DFT results

amorphous InZnO_x (In/Zn = 1/2), In atom (neighbours O at 2.13, 2.14, 2.14, 2.21, 2.21 and 2.51 Å; nearest metal Zn at 3.14 Å; 4.32 Å from the defect) at interstitial H (charge 0; as H on metal; nearest metals Zn at 1.7 Å, Zn at 1.8 Å, Zn at 2.9 Å, In at 3.1 Å and Zn at 3.2 Å)
functional: LAK on r2SCAN geometries
remark: a learned potential made the glass; this form is never the stable one in HSE06
local s spin magnetization inside the PAW sphere: -0.002 electrons
p-orbital spin population in the atom's PAW sphere: -0.002 electrons
d spin density integrated over the atom's PAW sphere: 0.000 electrons

amorphous GaZnO_x (Ga/Zn = 1/5), Zn atom (neighbours O at 1.91, 1.92 and 1.97 Å; nearest metal Ga at 2.76 Å; 1.77 Å from the defect) at an O vacancy (charge +1; the missing O was bonded to 2 Ga and 1 Zn; nearest metals Ga at 1.6 Å, Zn at 1.8 Å, Ga at 2.1 Å, Zn at 3.4 Å and Zn at 3.4 Å)
functional: HSE06 on r2SCAN geometries
remark: a learned potential made the glass; this form is never the stable one in HSE06
local s spin magnetization inside the PAW sphere: 0.016 electrons
p-orbital spin population in the atom's PAW sphere: 0.041 electrons
d spin density integrated over the atom's PAW sphere: 0.024 electrons

amorphous In-Ga-Zn-O (In:Ga:Zn = 3:1:2), In atom (neighbours O at 2.04, 2.13, 2.16, 2.26, 2.33 and 2.37 Å; nearest metal Zn at 3.03 Å; 3.87 Å from the defect) at interstitial H (charge 0; as H on metal; nearest metals Zn at 1.7 Å, Zn at 1.8 Å, Zn at 3.0 Å, In at 3.6 Å and In at 3.7 Å)
functional: HSE06 on r2SCAN geometries
remark: a learned potential made the glass; the structure isn't a minimum in HSE06; this form is never the stable one in HSE06
local s spin magnetization inside the PAW sphere: -0.002 electrons
p-orbital spin population in the atom's PAW sphere: -0.002 electrons
d spin density integrated over the atom's PAW sphere: 0.000 electrons

low-density a-InGaZnO4 (ρ = 5.53 g/cm³), In atom (neighbours O at 2.07, 2.13, 2.14, 2.24 and 2.27 Å; nearest metal Ga at 3.02 Å; 7.21 Å from the defect) at an O vacancy holding one H (charge 0; as H on metal; the missing O was bonded to 1 In and 2 Ga; nearest metals Ga at 1.7 Å, In at 2.3 Å, Ga at 2.5 Å, Ga at 3.5 Å and Zn at 3.6 Å)
functional: HSE06 on r2SCAN geometries
remark: a learned potential made the glass; it may ionize in a larger cell; this form is never the stable one in HSE06
local s spin magnetization inside the PAW sphere: 0.004 electrons
p-orbital spin population in the atom's PAW sphere: 0.001 electrons
d spin density integrated over the atom's PAW sphere: 0.000 electrons

amorphous Ga-Zn oxide (Ga:Zn = 1:1), O atom (neighbours Ga at 1.84 Å (which has 4 O), Ga at 1.84 Å (4 O), Zn at 2.03 Å (4 O); 2.49 Å from the defect) at interstitial H (charge 0; as H on metal; nearest metals Zn at 1.7 Å, Zn at 1.8 Å, Ga at 3.2 Å, Ga at 3.3 Å and Ga at 3.3 Å)
functional: r²SCAN
remark: a learned potential made the glass; the structure isn't a minimum in HSE06; this form is never the stable one in HSE06
local s spin magnetization inside the PAW sphere: 0.004 electrons
p-orbital spin population in the atom's PAW sphere: 0.061 electrons

amorphous InZnO_x (In/Zn = 1/3), O atom (neighbours Zn at 1.91 Å (which has 3 O), Zn at 1.97 Å (4 O), Zn at 1.99 Å (4 O), In at 2.42 Å (6 O); 2.49 Å from the defect) at an O vacancy holding two H (charge +1; as two H on metals; the missing O was bonded to 2 In and 2 Zn; nearest metals Zn at 1.8 Å, Zn at 2.4 Å, In at 2.5 Å, In at 2.6 Å and Zn at 2.7 Å)
functional: r²SCAN
remark: a learned potential made the glass; the structure isn't a minimum in HSE06; this form is never the stable one in HSE06
local s spin magnetization inside the PAW sphere: 0.004 electrons
p-orbital spin population in the atom's PAW sphere: 0.128 electrons

amorphous In-Ga-Zn-O (In:Ga:Zn = 2:1:1), O atom (neighbours Ga at 1.84 Å (which has 3 O), Ga at 1.89 Å (4 O), In at 2.18 Å (6 O); 3.28 Å from the defect) at an O vacancy (charge +1; the missing O was bonded to 1 Ga and 2 Zn; nearest metals Ga at 1.8 Å, Zn at 2.0 Å, Zn at 2.8 Å, Zn at 3.0 Å and Zn at 3.3 Å)
functional: LAK on r2SCAN geometries
remark: a learned potential made the glass; this form is never the stable one in HSE06
local s spin magnetization inside the PAW sphere: 0.005 electrons
p-orbital spin population in the atom's PAW sphere: 0.057 electrons

amorphous In-Ga-Zn-O (In:Ga:Zn = 1:1:2), Zn atom (neighbours O at 1.84, 1.92 and 1.95 Å; nearest metal In at 2.89 Å; 2.16 Å from the defect) at an O vacancy (charge +1; the missing O was bonded to 1 In, 1 Ga and 2 Zn; nearest metals Ga at 1.7 Å, Zn at 2.2 Å, In at 2.4 Å, Zn at 2.9 Å and Ga at 3.2 Å)
functional: HSE06 on r2SCAN geometries
remark: a learned potential made the glass; this form is never the stable one in HSE06
local s spin magnetization inside the PAW sphere: 0.008 electrons
p-orbital spin population in the atom's PAW sphere: 0.019 electrons
d spin density integrated over the atom's PAW sphere: 0.011 electrons

amorphous In-Ga-Zn-O (In:Ga:Zn = 1:2:1), O atom (neighbours Ga at 1.81 Å (which has 3 O), In at 2.09 Å (6 O), In at 2.09 Å (5 O); 2.91 Å from the defect) at an O vacancy (charge +1; the missing O was bonded to 1 In, 1 Ga and 1 Zn; nearest metals Ga at 1.9 Å, In at 2.1 Å, Zn at 2.1 Å, Zn at 3.4 Å and Ga at 3.5 Å)
functional: r²SCAN
remark: a learned potential made the glass; this form is never the stable one in HSE06
local s spin magnetization inside the PAW sphere: 0.003 electrons
p-orbital spin population in the atom's PAW sphere: 0.036 electrons

amorphous GaZnO_x (Ga/Zn = 1/2), Zn atom (neighbours O at 1.93, 1.97, 2.07 and 2.07 Å; nearest metal Ga at 2.87 Å; 1.84 Å from the defect) at an O vacancy (charge +1; the missing O was bonded to 2 Ga and 1 Zn; nearest metals Zn at 1.8 Å, Ga at 1.9 Å, Ga at 2.3 Å, Zn at 2.8 Å and Ga at 3.4 Å)
functional: r²SCAN
remark: a learned potential made the glass; it may ionize in a larger cell; this form is never the stable one in HSE06
local s spin magnetization inside the PAW sphere: 0.008 electrons
p-orbital spin population in the atom's PAW sphere: 0.006 electrons
d spin density integrated over the atom's PAW sphere: 0.008 electrons

amorphous In-Ga-Zn oxide (In:Ga:Zn = 2:1:3), Zn atom (neighbours O at 1.87, 1.88 and 1.96 Å; nearest metal Ga at 2.96 Å; 2.08 Å from the defect) at an O vacancy (charge +1; the missing O was bonded to 2 In and 2 Zn; nearest metals In at 1.9 Å, Zn at 2.1 Å, In at 2.4 Å, Zn at 2.5 Å and Zn at 3.5 Å)
functional: HSE06 on r2SCAN geometries
remark: a learned potential made the glass; this form is never the stable one in HSE06
local s spin magnetization inside the PAW sphere: 0.007 electrons
p-orbital spin population in the atom's PAW sphere: 0.018 electrons
d spin density integrated over the atom's PAW sphere: 0.016 electrons

amorphous form of Ga2O3, Ga atom (neighbours O at 1.85, 1.87 and 1.91 Å; nearest metal Ga at 2.93 Å; 1.68 Å from the defect) with the most spin in its sphere at an O vacancy (charge +1; the missing O was bonded to 3 Ga; nearest metals Ga at 1.7 Å, Ga at 2.1 Å, Ga at 2.4 Å, Ga at 2.6 Å and Ga at 3.3 Å)
functional: r²SCAN
remark: a learned potential made the glass; this form is never the stable one in HSE06
local s spin magnetization inside the PAW sphere: 0.148 electrons
p-orbital spin population in the atom's PAW sphere: 0.128 electrons
d spin density integrated over the atom's PAW sphere: 0.004 electrons

amorphous In-Ga-Zn-O (In:Ga:Zn = 1:3:6), O atom (neighbours Ga at 1.83 Å (which has 3 O), Zn at 1.97 Å (4 O), Zn at 2.01 Å (4 O), Zn at 2.22 Å (4 O); 3.1 Å from the defect) at an O vacancy (charge +1; the missing O was bonded to 1 Ga and 3 Zn; nearest metals Zn at 1.8 Å, Ga at 1.8 Å, Zn at 2.4 Å, Zn at 2.7 Å and Zn at 3.3 Å)
functional: HSE06 on r2SCAN geometries
remark: a learned potential made the glass; this form is never the stable one in HSE06
local s spin magnetization inside the PAW sphere: 0.004 electrons
p-orbital spin population in the atom's PAW sphere: 0.057 electrons

amorphous form of In2O3, In atom (neighbours O at 2.04, 2.05, 2.07 and 2.14 Å; nearest metal In at 3.38 Å; 2.38 Å from the defect) at an O vacancy (charge +1; the missing O was bonded to 4 In; nearest metals In at 2.0 Å, In at 2.3 Å, In at 2.4 Å, In at 2.8 Å and In at 4.0 Å)
functional: HSE06 on r2SCAN geometries
remark: a learned potential made the glass; it may ionize in a larger cell; this form is never the stable one in HSE06
local s spin magnetization inside the PAW sphere: 0.004 electrons
p-orbital spin population in the atom's PAW sphere: 0.002 electrons
d spin density integrated over the atom's PAW sphere: 0.003 electrons

amorphous GaZnO_x (Ga/Zn = 5/1), O atom (neighbours Ga at 1.86 Å (which has 4 O), Ga at 1.90 Å (4 O), Ga at 1.97 Å (3 O); 2.76 Å from the defect) at an O vacancy (charge +1; the missing O was bonded to 2 Ga and 1 Zn; nearest metals Ga at 1.8 Å, Zn at 2.0 Å, Ga at 2.7 Å, Ga at 3.2 Å and Ga at 3.7 Å)
functional: r²SCAN
remark: a learned potential made the glass; this form is never the stable one in HSE06
local s spin magnetization inside the PAW sphere: 0.009 electrons
p-orbital spin population in the atom's PAW sphere: 0.068 electrons

amorphous GaZnO_x (Ga/Zn = 2/1), H atom (neighbours Ga at 1.60 Å (which has 3 O), Zn at 1.92 Å (3 O); nearest O at 2.68 and 2.74 Å) at an O vacancy holding two H (charge +1; as two H on metals; the missing O was bonded to 2 Ga and 2 Zn; nearest metals Ga at 2.2 Å, Zn at 2.4 Å, Ga at 2.4 Å, Zn at 2.6 Å and Ga at 3.6 Å)
functional: r²SCAN
remark: a learned potential made the glass; this form is never the stable one in HSE06
local s spin magnetization inside the PAW sphere: 0.000 electrons

amorphous In-Ga-Zn-O (In:Ga:Zn = 1:3:2), Ga atom (neighbours O at 1.82, 1.83 and 1.86 Å; nearest metal Ga at 3.03 Å; 1.84 Å from the defect) with the most spin in its sphere at an O vacancy (charge +1; the missing O was bonded to 3 Ga; nearest metals Ga at 1.7 Å, Ga at 1.8 Å, Ga at 1.9 Å, Zn at 3.5 Å and Zn at 3.5 Å)
functional: HSE06 on r2SCAN geometries
remark: a learned potential made the glass; this form is never the stable one in HSE06
local s spin magnetization inside the PAW sphere: 0.056 electrons
p-orbital spin population in the atom's PAW sphere: 0.091 electrons
d spin density integrated over the atom's PAW sphere: 0.012 electrons

amorphous InGaO_x (In/Ga = 1/5), O atom (neighbours Ga at 1.84 Å (which has 4 O), Ga at 1.84 Å (3 O), In at 2.19 Å (6 O); 2.59 Å from the defect) at an O vacancy (charge +1; the missing O was bonded to 3 Ga; nearest metals Ga at 1.7 Å, Ga at 1.8 Å, Ga at 2.3 Å, Ga at 2.7 Å and Ga at 3.4 Å)
functional: r²SCAN
remark: a learned potential made the glass; the structure isn't a minimum in HSE06; this form is never the stable one in HSE06
local s spin magnetization inside the PAW sphere: 0.006 electrons
p-orbital spin population in the atom's PAW sphere: 0.059 electrons

amorphous In-Ga-Zn-O (In:Ga:Zn = 1:4:1), O atom (neighbours Ga at 1.86 Å (which has 4 O), Ga at 1.88 Å (3 O), Zn at 2.12 Å (4 O), Ga at 2.19 Å (5 O); 3.27 Å from the defect) at an O vacancy (charge +1; the missing O was bonded to 1 In and 3 Ga; nearest metals Ga at 1.8 Å, Ga at 2.1 Å, Ga at 2.5 Å, In at 2.5 Å and Ga at 3.2 Å)
functional: LAK on r2SCAN geometries
remark: a learned potential made the glass; this form is never the stable one in HSE06
local s spin magnetization inside the PAW sphere: 0.004 electrons
p-orbital spin population in the atom's PAW sphere: 0.044 electrons

amorphous In-Ga oxide (In:Ga = 1:2), In atom (neighbours O at 2.13, 2.17, 2.18, 2.26, 2.26 and 2.38 Å; nearest metal Ga at 3.31 Å; 4.84 Å from the defect) at an O vacancy holding one H (charge 0; as H on metal; the missing O was bonded to 1 In and 2 Ga; nearest metals Ga at 1.6 Å, Ga at 1.7 Å, In at 2.9 Å, Ga at 3.1 Å and Ga at 3.2 Å)
functional: LAK on r2SCAN geometries
remark: a learned potential made the glass; this form is never the stable one in HSE06
local s spin magnetization inside the PAW sphere: 0.003 electrons
p-orbital spin population in the atom's PAW sphere: 0.003 electrons
d spin density integrated over the atom's PAW sphere: 0.001 electrons

amorphous In-Zn oxide (In:Zn = 1:1), In atom (neighbours O at 2.11, 2.21, 2.22, 2.51 and 2.60 Å; nearest metal Zn at 3.08 Å; 1.88 Å from the defect) with the most spin in its sphere at an O vacancy (charge +1; the missing O was bonded to 4 In; nearest metals In at 1.9 Å, In at 2.2 Å, In at 2.7 Å, In at 2.7 Å and Zn at 3.1 Å)
functional: r²SCAN
remark: a learned potential made the glass; it may ionize in a larger cell; this form is never the stable one in HSE06
local s spin magnetization inside the PAW sphere: 0.112 electrons
p-orbital spin population in the atom's PAW sphere: 0.050 electrons
d spin density integrated over the atom's PAW sphere: 0.003 electrons

amorphous InGaO_x (In/Ga = 1/1), O atom (neighbours Ga at 1.85 Å (which has 4 O), Ga at 1.89 Å (4 O), In at 2.06 Å (4 O); 2.78 Å from the defect) at an O vacancy (charge +1; the missing O was bonded to 2 In and 1 Ga; nearest metals Ga at 2.0 Å, In at 2.1 Å, In at 2.2 Å, Ga at 3.7 Å and In at 3.7 Å)
functional: HSE06 on r2SCAN geometries
remark: a learned potential made the glass; this form is never the stable one in HSE06
local s spin magnetization inside the PAW sphere: 0.007 electrons
p-orbital spin population in the atom's PAW sphere: 0.036 electrons

amorphous In-Ga-Zn oxide (In:Ga:Zn = 2:3:1), In atom (neighbours O at 2.05, 2.09, 2.17, 2.22 and 2.23 Å; nearest metal Ga at 3.08 Å; 4.29 Å from the defect) at an O vacancy (charge +1; the missing O was bonded to 2 Ga and 1 Zn; nearest metals Ga at 1.8 Å, Ga at 1.8 Å, Zn at 2.7 Å, Ga at 3.5 Å and Zn at 3.5 Å)
functional: HSE06 on r2SCAN geometries
remark: a learned potential made the glass; this form is never the stable one in HSE06
local s spin magnetization inside the PAW sphere: -0.001 electrons
p-orbital spin population in the atom's PAW sphere: -0.001 electrons
d spin density integrated over the atom's PAW sphere: 0.000 electrons

amorphous InGaO_x (In/Ga = 2/1), O atom (neighbours In at 2.17 Å (which has 5 O), In at 2.18 Å (6 O), In at 2.22 Å (5 O), In at 2.29 Å (6 O); 3.82 Å from the defect) at an O vacancy holding one H (charge 0; as H on metal; the missing O was bonded to 2 In and 1 Ga; nearest metals In at 1.9 Å, In at 2.0 Å, Ga at 2.7 Å, In at 3.4 Å and In at 3.6 Å)
functional: LAK on r2SCAN geometries
remark: a learned potential made the glass; it may ionize in a larger cell; this form is never the stable one in HSE06
local s spin magnetization inside the PAW sphere: 0.007 electrons
p-orbital spin population in the atom's PAW sphere: 0.066 electrons